## Al3 As3 In2 P2 (Imm2)
r2SCAN results
length of lattice vector a: 4.074 Å
unit-cell edge length b: 4.074 Å
cell parameter along the c axis: 28.87 Å
crystallographic density D_x: 4.140 g/cm³
average nearest-neighbor distance ⟨d_NN⟩: 2.471 Å
shortest P–neighbor distance in the first coordination shell: 2.417 Å

## Cu1 Lu1 S1 Se1 (P3m1)
r2SCAN results
length of lattice vector a: 3.964 Å
cell parameter along the c axis: 6.179 Å
crystallographic density D_x: 6.903 g/cm³
average nearest-neighbor distance ⟨d_NN⟩: 2.406 Å

## Ge2 Ru3 Sc3 Si1 (P-62m)
r2SCAN results
length of lattice vector a: 6.957 Å
cell parameter along the c axis: 3.383 Å
crystallographic density D_x: 7.160 g/cm³
average nearest-neighbor distance ⟨d_NN⟩: 2.572 Å

## P1 S2 Zr2 (C2/m)
r2SCAN+D3(BJ) results
length of lattice vector a: 6.360 Å
unit-cell edge length b: 3.674 Å
cell parameter along the c axis: 9.155 Å
crystallographic density D_x: 4.429 g/cm³
average nearest-neighbor distance ⟨d_NN⟩: 2.577 Å
average bond length from S to its 3 closest atoms: 2.563 Å

## beta-cristobalite-type GeO2 (I-42d)
r2SCAN results
length of lattice vector a: 5.057 Å
cell parameter along the c axis: 7.534 Å
crystallographic density D_x: 3.607 g/cm³
observed: GeO2 (amorphous): density 3.64 g/cm³

## Ge1 O4 Zr1 (Cmmm), (001) plane strained biaxially by -3%
r2SCAN results
length of lattice vector a: 6.327 Å
unit-cell edge length b: 6.477 Å
cell parameter along the c axis: 3.132 Å
crystallographic density D_x: 5.896 g/cm³
average nearest-neighbor distance ⟨d_NN⟩: 1.909 Å
shortest Zr–neighbor distance in the first coordination shell: 2.054 Å

## Nb1 S2 (R-3m)
r2SCAN+D3(BJ) results
length of lattice vector a: 3.370 Å
cell parameter along the c axis: 18.11 Å
crystallographic density D_x: 4.392 g/cm³
average nearest-neighbor distance ⟨d_NN⟩: 2.473 Å
shortest Nb–neighbor distance in the first coordination shell: 2.473 Å
maximum distance from Nb to its first-shell neighbors: 2.473 Å
observed: Nb1 S2 (phase not stated): density 4.4 g/cm³

## Ba2 Hf1 O6 Zr1 (Fm-3m), pressurized to 5 GPa
HSE06 results
length of lattice vector a: 8.274 Å
crystallographic density D_x: 7.508 g/cm³
average nearest-neighbor distance ⟨d_NN⟩: 2.234 Å
shortest Zr–neighbor distance in the first coordination shell: 2.078 Å
maximum distance from Zr to its first-shell neighbors: 2.078 Å
relative volume variation: -2.697 %

## O2 Sr1 Zn1 (Cmcm)
r2SCAN results
length of lattice vector a: 3.346 Å
unit-cell edge length b: 11.39 Å
cell parameter along the c axis: 5.782 Å
crystallographic density D_x: 5.576 g/cm³
average nearest-neighbor distance ⟨d_NN⟩: 2.119 Å
average bond length from Zn to its 4 closest atoms: 1.970 Å

## Al2 In2 N3 P1 (Pmm2)
r2SCAN results
length of lattice vector a: 3.425 Å
unit-cell edge length b: 3.535 Å
cell parameter along the c axis: 9.850 Å
crystallographic density D_x: 4.965 g/cm³
average nearest-neighbor distance ⟨d_NN⟩: 2.050 Å

## Ba2 Ge2 Rh1 Ru1 (P-4m2)
PBEsol results
length of lattice vector a: 4.291 Å
cell parameter along the c axis: 8.304 Å
crystallographic density D_x: 6.775 g/cm³
average nearest-neighbor distance ⟨d_NN⟩: 2.749 Å
shortest Ru–neighbor distance in the first coordination shell: 2.466 Å
maximum distance from Ru to its first-shell neighbors: 2.466 Å

## ordered PbS0.6Te0.4 (C2/m)
r2SCAN results
length of lattice vector a: 14.45 Å
unit-cell edge length b: 4.374 Å
cell parameter along the c axis: 10.82 Å
crystallographic density D_x: 7.739 g/cm³
average nearest-neighbor distance ⟨d_NN⟩: 2.997 Å
conventional unit cell angle β: 119.4 degrees